DFT results

According to SevenNet-l3i5 (machine-learned potential), a neutral vacancy on the O sublattice (next to 3 Ga) in AlGaMgO4 (space group R3m, No. 160) (28-atom cell, from the pure elements) has an E_form of 3.5 eV.

According to MACE-MPA-0+D3(BJ) (machine-learned potential), a neutral vacancy on the Al sublattice (site 1 of 2) in Al3BN4 (space group P-42m, No. 111) (under +2.4% of biaxial strain in the (001) plane, 32-atom cell, from the pure elements) has an E_form of 6.6 eV.

At the SevenNet-l3i5+D3(BJ) (machine-learned potential) level, a neutral O vacancy (next to 2 Ge and 1 Sn) in SnGeO4 (space group Cmmm) (24-atom cell, from the pure elements) shows an E_form of 3.7 eV.

At the LAK level, a neutral vacancy on the Sn sublattice in BaSn3 (space group P6_3/mmc, No. 194) (24-atom cell, Sn-rich) (remark: doubtful: it includes the strain energy of another functional's geometry) shows an E_form of -0.3 eV.

At the DFT (r2SCAN) level, a neutral Al vacancy (site 2 of 4) in TiTaAl4 (space group Amm2) (36-atom cell, from the pure elements) (remark: doubtful: it includes the strain energy of another functional's geometry) shows an E_form of 1.8 eV.

According to MACE-MPA-0 (machine-learned potential), a neutral vacancy on the Co sublattice in B2 CoAl (32-atom cell, Al-rich) has an E_form of 0.0 eV.

According to DFT-PBE, a neutral interstitial H atom in ordered Hf0.75Zr0.25O2 (space group Pmm2, No. 25) (24-atom cell, from the pure elements) (remark: doubtful: it includes the strain energy of another functional's geometry) has an E_form of 3.0 eV.

According to DFT-PBE, a neutral vacancy on the P sublattice (site 2 of 3) in ordered NbAs0.25P0.75 (space group Cm, No. 8) (24-atom cell, from the pure elements) has an E_form of 4.3 eV.

At the PET-OMat-S (machine-learned potential) level, a neutral Si-on-Sn antisite (site 2 of 4) in SnSi2 (space group P3m1) (36-atom cell, Sn-rich) shows an E_form of -0.5 eV.

According to DFT (r2SCAN), a neutral vacancy on the Sn sublattice in zinc-blende Si0.5Sn0.5 (32-atom cell, Sn-rich) (remark: doubtful) has an E_form of 4.1 eV.

At the r2SCAN+D3(BJ)-ATM level, a neutral O vacancy (4-fold site) in HfO2 (space group Pca21) (24-atom cell, O-rich) (remark: doubtful: it includes the strain energy of another functional's geometry) shows an E_form of 6.7 eV.

According to MACE-MPA-0 (machine-learned potential), a neutral Mg interstitial in wurtzite MgO (space group P63mc) (36-atom cell, Mg-rich) has an E_form of 3.2 eV.

At the DFT (LDA) level, a neutral vacancy on the In sublattice (site 1 of 3) in ordered In0.375Ga0.5Al0.125P (space group Pm, No. 6) (32-atom cell, from the pure elements) (remark: doubtful: it includes the strain energy of another functional's geometry) shows an E_form of 4.3 eV.

At the DFT (r2SCAN) level, a neutral Ag interstitial in Ag3AsS4 (space group P-43m, No. 215) (32-atom cell, from the pure elements) shows an E_form of 0.8 eV.

At the rVV10 level, a neutral vacancy on the W sublattice in TaWS4 (space group P-6m2, No. 187) (24-atom cell, from the pure elements) (remark: doubtful: it includes the strain energy of another functional's geometry) shows an E_form of 5.6 eV.

At the DFT-PBEsol level, a neutral Cu-on-Cr antisite in CuCrHfSe4 (space group P2/m) (28-atom cell, from the pure elements) shows an E_form of 1.2 eV.

At the optB88-vdW level, a neutral interstitial B atom in NbAl12 (space group Im-3, No. 204) (26-atom cell, Al-rich) (remark: doubtful: it includes the strain energy of another functional's geometry) shows an E_form of 0.4 eV.

According to DFT-PBE, a neutral vacancy on the Al sublattice (site 2 of 2) in YScIn2Al2N6 (space group P3m1, No. 156) (36-atom cell, from the pure elements) (remark: doubtful: it includes the strain energy of another functional's geometry) has an E_form of 7.1 eV.

At the DFT (LDA) level, a neutral interstitial F atom in MoB4 (space group Immm, No. 71) (25-atom cell, B-rich) (remark: doubtful: it includes the strain energy of another functional's geometry) shows an E_form of 1.7 eV.

According to DFT-PBE, a neutral vacancy on the Ge sublattice (site 2 of 3) in Ge5C (space group I-4m2, No. 119) (30-atom cell, Ge-rich) (remark: doubtful: it includes the strain energy of another functional's geometry) has an E_form of -0.5 eV.

At the DFT-PBEsol level, a neutral vacancy on the P sublattice in ordered InAs0.25P0.75 (space group P-43m, No. 215) (32-atom cell, from the pure elements) (remark: doubtful) shows an E_form of 2.4 eV.

At the DFT (r2SCAN) level, a neutral Ti antisite on the Sb site in half-Heusler TiCoSb (space group F-43m, No. 216) (24-atom cell, from the pure elements) shows an E_form of 2.8 eV.

At the DFT (r2SCAN) level, a neutral C antisite on the Sn site (4-fold site) in Sn2Si4C5Ge (space group Pm, No. 6) (24-atom cell, from the pure elements) shows an E_form of 1.8 eV.

At the PET-OMat-S (machine-learned potential) level, a neutral Ga interstitial in GaP (space group C2/m, No. 12) (under -1% of biaxial strain in the (11-20) plane, 36-atom cell, Ga-rich) shows an E_form of 2.6 eV.

According to DFT-PBEsol, a neutral vacancy on the N sublattice (site 3 of 3) in ordered Sc0.8In0.2N (space group R-3m, No. 166) (30-atom cell, from the pure elements) has an E_form of 3.8 eV.

According to PET-OMat-S (machine-learned potential), a neutral Mg antisite on the Zn site in ordered Mg0.5Zn0.5O (space group R-3m, No. 166) (under -1.5% of biaxial strain in the (0001) plane ({111} on the underlying cubic axes), 28-atom cell, from the pure elements) has an E_form of -2.9 eV.

According to r2SCAN+SOC, a neutral Si vacancy (site 2 of 4) in ZrTiSi4 (space group Amm2) (30-atom cell, from the pure elements) (remark: doubtful: it includes the strain energy of another functional's geometry) has an E_form of 1.1 eV.

At the DFT-PBE level, a neutral vacancy on the Li sublattice in LiMg (space group Amm2, No. 38) (under -1.5% of biaxial strain in the (10-10) plane, 32-atom cell, Li-rich) shows an E_form of 0.8 eV.

At the DFT (r2SCAN) level, a neutral Si vacancy (6-fold site) in Ge3Si3N8 (space group Imm2) (28-atom cell, from the pure elements) (remark: doubtful: the cell, or its vacuum, may be too small for this result) shows an E_form of 9.0 eV.

At the PET-OMAD-S (machine-learned potential) level, a neutral Sn-on-Ge antisite (site 2 of 3) in SnGe3Se3Te (space group Pm) (32-atom cell, from the pure elements) (remark: doubtful: it includes the strain energy of another functional's geometry) shows an E_form of -0.5 eV.

At the DFT-PBE level, a neutral Al-on-Ga antisite (site 2 of 2) in GaAlP2 (space group Cm) (32-atom cell, from the pure elements) shows an E_form of -0.4 eV.

According to DFT-PBEsol, a neutral P vacancy (site 1 of 2) in Al4P3As (space group Amm2) (32-atom cell, from the pure elements) (remark: doubtful: it includes the strain energy of another functional's geometry) has an E_form of 4.1 eV.